We ran r2SCAN on AgCrO2 in C2/m (+1.5% biaxial strain in the (010) plane) and found that its magnetization M is 0.00 Bohr magnetons per atom.
When orthorhombic Co5Ir in Amm2, orthorhombic (at 6 GPa) is calculated with PBE, the magnetization M is 1.34 Bohr magnetons per atom.
We ran LDA on a sheet of CrGe2MoTe6 (+2% biaxial strain in its plane) and found that its magnetization M is 0.59 Bohr magnetons per atom.
We ran LDA on orthorhombic Al2Co3Pt3 in Fmmm, orthorhombic (spins ferromagnetic) and found that its magnetization M is 0.54 Bohr magnetons per atom.